Crystal; System; Method; Remark; (+1/-1) charge transition level above the a-In2O3 VBM [eV]
H interstitial near the amorphous HfO2/amorphous In2O3 interface; 2.1 Å into the amorphous HfO2 from interface 1, bonded to 1 O at charge +1, bonded to 2 Hf + 1 In at charge -1; HISS; "one site in one model; one charge is only metastable; not converged with the cell's size; its depth differs with its charge; the same calculation in HSE06 missed its lab check"; 4.21